{"compound": "Mg-Rh-Ga compound MgRh3Ga2", "space_group": "No. 123", "method": "DFT (r2SCAN)", "unscreened free-electron (Drude) plasma energy [eV]": 4.90, "minimum unscreened plasma energy over polarizations [eV]": 4.32, "lowest plasmon energy [eV]": 18.89, "absorptance averaged over the solar spectrum in the opaque limit [%]": 45, "daylight transmittance of a 10 nm film [%]": 26, "spectral extent of optical hyperbolicity [eV]": 0.00}
{"compound": "Y2CuAu3Si4", "space_group": "P-4m2", "method": "DFT (r2SCAN)", "real part of the relative permittivity at 633 nm": 9.0, "imaginary part of the dielectric function at 633 nm": 27}
{"compound": "CuCd2NpO6 (copper cadmium neptunium oxide)", "space_group": "No. 12", "method": "DFT (r2SCAN)", "density of states effective mass for electrons [m_0]": 4.1, "effective conduction band density of states (300 K) [cm^-3]": 2.1e+20, "CB1–CB2 separation within the CBM spin channel [eV]": 0.65, "hole effective mass m_h* [m_0]": 3.9, "hole density-of-states effective mass [m_0]": 3.7, "hole effective density of states (Nv) at 300 K [cm^-3]": 1.8e+20}
{"compound": "Y-Cu-Ag compound Y2CuAg", "space_group": "No. 123", "method": "DFT (r2SCAN)", "spectral extent of optical hyperbolicity [eV]": 0.00, "mean imaginary part of the interband dielectric function from 800 to 2500 nm": 32}
{"compound": "Sr5Ga6O14 (strontium gallium oxide)", "space_group": "No. 14", "method": "r²SCAN + spin-orbit coupling", "valence-band spin splitting Δ_v [meV]": 0.00, "spin-splitting parameter α of the valence band [eV Å]": 0.00, "spin-orbit-induced spin splitting in the conduction band [meV]": 0.00, "spin-splitting coefficient α_CB [eV Å]": 0.00}
{"compound": "KNaNpCl6 (potassium sodium neptunium chloride)", "space_group": "No. 163", "method": "r²SCAN+U", "formation enthalpy [eV atom⁻¹]": -2.17}
{"compound": "CaBaGeO4", "space_group": "No. 11", "method": "DFT (r2SCAN)", "linear pressure coefficient of E_g [meV/GPa]": 78.0, "calculated hydrostatic deformation potential of the gap (dE_g/dlnV) [eV]": -4.64, "calculated logarithmic volume derivative of the minimum direct bandgap [eV]": -4.64, "bulk modulus under hydrostatic loading [GPa]": 59.4}
{"compound": "Mg-Hf-Zr-Ir compound MgHf2ZrIr4", "space_group": "No. 166", "method": "DFT (r2SCAN)", "remark": "elastically unstable", "ρ_calc [g/cm³]": 15.1}
{"compound": "Sc2V4Co3C3", "space_group": "C2/c", "method": "DFT (r2SCAN)", "partial DOS of Sc 3d states at E_F per eV and Sc atom": 0.34, "partial DOS of V 3d states at E_F per eV and V atom": 0.57, "partial DOS of Co 3d states at E_F per eV and Co atom": 0.81, "partial DOS of C 2p states at E_F per eV and C atom": 0.057}
{"compound": "Mo-Co-Ir compound MoCo2Ir", "space_group": "No. 38", "method": "DFT (r2SCAN)", "magnetic moment per atom [μ_B/atom]": 0.00}
{"compound": "CuTeSe2", "space_group": "No. 8", "method": "r²SCAN+rVV10", "worst-axis resistivity scaling figure of merit ρ_0 × λ [×10⁻¹⁶ Ω m²]": 262}
{"compound": "VKBrCl4", "space_group": "No. 12", "method": "r²SCAN + spin-orbit coupling", "V orbital moment for magnetization along [1 0 0.91] [Bohr magnetons]": -0.011, "orbital magnetic moment of vanadium with spins along the b axis [Bohr magnetons]": -0.013}
{"compound": "Ni-Ir compound Ni2Ir", "space_group": "No. 63", "method": "DFT (r2SCAN)", "interband imaginary permittivity ε″ at 3 eV": 18, "interband imaginary permittivity ε″ at 5 eV": 4.9}
{"compound": "Ba2RhZn3Ge4 (barium rhodium zinc germanide)", "space_group": "No. 115", "method": "DFT (r2SCAN)", "volume-normalised absorption cross-section of a small spherical particle in water over 400–700 nm [μm²/μm³]": 20, "volume-normalised absorption cross-section of a small spherical particle in water over 700–1350 nm [μm²/μm³]": 6.0}
{"compound": "LaIr4In2Ge4 (lanthanum iridium indium germanide)", "space_group": "No. 121", "method": "DFT (r2SCAN)", "interband imaginary permittivity ε″ at 3 eV": 20, "interband imaginary permittivity ε″ at 5 eV": 11}
{"compound": "Mg-Zn compound Mg4Zn3", "space_group": "No. 176", "method": "DFT (r2SCAN)", "DOS at E_F [per eV per atom]": 0.26}
{"compound": "Nb-W-Mo compound NbW2Mo5", "space_group": "No. 139", "method": "DFT (r2SCAN)", "elastic stiffness constant C11 [GPa]": 487, "elastic stiffness constant C12 [GPa]": 166, "elastic stiffness constant C13 [GPa]": 165, "elastic stiffness constant C33 [GPa]": 486, "elastic stiffness constant C44 [GPa]": 106, "elastic stiffness constant C66 [GPa]": 107}
{"compound": "Fe-Rh-Pd compound FeRh2Pd", "space_group": "No. 166", "method": "DFT (r2SCAN)", "magnitude of the Pd quadrupole coupling constant [MHz]": 17.3, "frequency of the uppermost Pd NQR line [MHz]": 5.19}
{"compound": "Mo-Cr-Ir compound MoCrIr2", "space_group": "No. 25", "method": "DFT (r2SCAN)", "magnitude of the Cr quadrupole coupling constant [MHz]": 5.37, "frequency of the uppermost Cr NQR line [MHz]": 2.85}
{"compound": "Ra2NiO6H6", "space_group": "No. 14", "method": "r²SCAN+U", "main component V_zz of the EFG tensor at Ra [×10²¹ V/m²]": -11.0, "radium electric field gradient (EFG) asymmetry parameter": 0.69, "main component V_zz of the EFG tensor at Ni [×10²¹ V/m²]": -1.99, "nickel electric field gradient (EFG) asymmetry parameter": 0.76, "magnitude of the Ni quadrupole coupling constant [MHz]": 7.78, "frequency of the uppermost Ni NQR line [MHz]": 4.25}
{"compound": "LaNi2GaN (lanthanum nickel gallium nitride)", "space_group": "No. 63", "method": "DFT (r2SCAN)", "main component V_zz of the EFG tensor at La [×10²¹ V/m²]": 13.4, "lanthanum electric field gradient (EFG) asymmetry parameter": 0.48, "magnitude of the La quadrupole coupling constant [MHz]": 66.8, "frequency of the uppermost La NQR line [MHz]": 14.0, "main component V_zz of the EFG tensor at Ni [×10²¹ V/m²]": -1.26, "nickel electric field gradient (EFG) asymmetry parameter": 0.14}
{"compound": "Y6PN2S2", "space_group": "No. 12", "method": "DFT (r2SCAN)", "partial DOS of Y 4d states at E_F per eV and Y atom": 0.59, "partial DOS of P 3p states at E_F per eV and P atom": 0.075, "partial DOS of N 2p states at E_F per eV and N atom": 0.086, "partial DOS of S 3p states at E_F per eV and S atom": 0.053}
{"compound": "CoMnCr2O6", "space_group": "R3", "method": "r²SCAN+U", "electron occupation of the 2p subshell per oxygen atom": 5.0, "normalized first moment of the occupied O 2p projected density of states about the VBM [eV]": -3.85}
{"compound": "C12H22CdN4O14", "space_group": "No. 2", "method": "r²SCAN+rVV10", "electron occupation of the 2p subshell per nitrogen atom": 3.7, "normalized first moment of the occupied N 2p projected density of states about the VBM [eV]": -4.82, "electron occupation of the 1s subshell per hydrogen atom": 0.5, "normalized first moment of the occupied H 1s projected density of states about the VBM [eV]": -6.00, "electron occupation of the 4d subshell per cadmium atom": 10, "normalized first moment of the occupied Cd 4d projected density of states about the VBM [eV]": -5.92}